First-principles data

| Crystal | Space group | System | Method | Remark | Result | expt. |
|---|---|---|---|---|---|---|
| ThUC$_2$ | R$\bar{3}$m, no. 166 | - | DFT (r2SCAN) | - | E$_f$ -0.36 eV/atom | - |
| Cu$_2$MnGeS$_4$ | Pmn2$_1$, no. 31 | (010) slab | DFT (r2SCAN) | - | surface energy per unit area 0.26 J m⁻² | - |
| Ti10CoAs5 | I422 | - | DFT (r2SCAN) | - | E$_f$ -0.88 eV/atom | - |
| Cu$_3$MgV$_4$O$_{14}$ | P1, no. 1 | - | a test of r2SCAN+U's magnetic order (no splitting calculated) | not an altermagnet | mean AM spin splitting at the HSE06 level 0.000 eV | - |
| KInTe$_2$ | I4/mcm, no. 140 | - | r2SCAN+rVV10 | - | energy liberated on incorporation of O$_2$ 4.54 eV per molecule; first-step gravimetric O$_2$ capacity 5.9 % | - |
| SrMg$_2$Ga$_2$N$_4$ | Cm, no. 8 | - | hybrid DFT (HSE06) | - | calculated min. direct gap 2.99 eV | - |
| MnRu$_2$Al$_3$ | P4/mmm, no. 123 | - | DFT (r2SCAN) | - | density ρ 6.85 g cm⁻³; decomposition energy (negative if stable) 13 meV atom⁻¹; E$_{coh}$ 5.08 eV/atom; N(E$_F$) 0.26 per eV per atom | - |
| FeGa | R$\bar{3}$m, no. 166 | - | DFT (r2SCAN) | - | modulus of rigidity (G) 53 GPa; tensile modulus 139 GPa | - |
| MnFe$_7$ | Fm$\bar{3}$m, no. 225 | - | DFT (r2SCAN) | - | calculated band-gap energy 0.00 eV | - |
| NaV$_2$O$_4$ | C2/c, no. 15 | - | the RPA on the spins' coupling (on r2SCAN+U's orbitals) | too small to rank the orders | energy of antiparallel relative to parallel spins in the random phase approximation 0.0 meV per magnetic atom | - |
| InSiSe3 | P-31m | - | DFT (r2SCAN) | - | compression modulus 23 GPa | - |
| FeSi-type chromium monosilicide | - | - | DFT-PBEsol | - | density ρ 5.65 g cm⁻³; decomposition energy (negative if stable) 81 meV atom⁻¹; N(E$_F$) 1.07 per eV per atom | density 5.38 g/cm³ (B20) |
| Os$_2$Al$_3$ | I4/mmm, no. 139 | - | DFT (r2SCAN) | - | critical tensile strain ε$_c$ at peak stress 16 %; ideal tensile strength in the [001] direction 18.7 GPa | - |
| Co2Sn3S3 | R-3 | - | DFT (r2SCAN) | - | compression modulus 99 GPa | - |
| TaCo$_2$B$_2$ | C2/m, no. 12 | - | DFT (r2SCAN) | - | compression modulus 264 GPa | - |
| Co$_4$Ni$_3$ | I4/mmm, no. 139 | (105) slab | DFT (r2SCAN) | - | surface energy per unit area 2.42 J m⁻² | - |
| CaY$_2$BeO$_5$ | Pnma, no. 62 | - | diffusion Monte Carlo on cohesion (with LDA's fixed nodes, against r2SCAN) | - | ΔE$_{coh}$ (DMC − DFT) -0.04 eV/atom | - |
| AgCr$_2$S$_4$ | Fd$\bar{3}$m, no. 227 | - | DFT (r2SCAN) | - | E$_f$ -0.79 eV/atom | - |
| ScAsTe | P4/nmm, no. 129 | - | r2SCAN+rVV10 | - | modulus of rigidity (G) 41 GPa; tensile modulus 105 GPa | - |
| NdFeRu | Imma, no. 74 | - | DFT (r2SCAN) | - | modulus of rigidity (G) 32 GPa; tensile modulus 89 GPa | - |
| L12 trititanium aluminide | - | - | DFT (r2SCAN) | - | magnetization M 0.00 μB per atom | - |
| Sb$_2$TeSe$_2$ | R$\bar{3}$m, no. 166 | - | G₀W₀@r2SCAN (with r2SCAN's spin-orbit coupling added) | - | calculated smallest direct gap from G0W0 with spin-orbit coupling 0.45 eV; calculated G₀W₀+SOC gap difference E$_g$(direct) − E$_g$(fundamental) 0.00 eV | - |
| MnPd5H4 | Cmmm | - | DFT (r2SCAN) | - | maximum local moment m$_{max}$ 3.98 μB; J$_s$ 0.00 T; magnitude of the spin polarisation of the Fermi-level density of states 0.00 %; E(lowest non-FM order) − E(FM) -12 meV per magnetic atom | - |
| MnFe6Co5 | Cmmm | - | DFT (r2SCAN) | - | cell volume per atom 11.6 Å³ per atom | - |
| pyrite-type osmium(IV) sulfide | - | - | derived from r2SCAN and from the RPA on formation and cohesion (on r2SCAN's orbitals) | - | random-phase approximation energy of formation relative to the DFT value 0.046 eV/atom | - |
| praseodymium indate perovskite | - | - | r2SCAN+rVV10 | - | modulus of rigidity (G) 66 GPa; tensile modulus 175 GPa | - |
| TiV$_7$ | R$\bar{3}$m, no. 166 | - | DFT-PBEsol | - | magnetization M 0.00 μB per atom | - |
| SbAsTe$_3$ | C2/m, no. 12 | - | r2SCAN+rVV10 | - | modulus of rigidity (G) 17 GPa; tensile modulus 42 GPa | - |
| Ca$_2$SbH | Cmcm, no. 63 | - | DFT (r2SCAN) | - | compression modulus 41 GPa | - |
| Ti$_5$VIr$_6$ | Immm, no. 71 | - | DFT (r2SCAN) | - | maximum local moment m$_{max}$ 1.50 μB; J$_s$ 0.00 T; magnitude of the spin polarisation of the Fermi-level density of states 0.00 %; E(lowest non-FM order) − E(FM) -28 meV per magnetic atom | - |
| Cu$_2$ZnSiSe$_3$S | P1, no. 1 | - | DFT (r2SCAN) | - | compression modulus 75 GPa | - |
| Y$_2$GaSn | P2$_1$/m, no. 11 | (012) slab | DFT (r2SCAN) | - | vacuum work function 3.81 eV | - |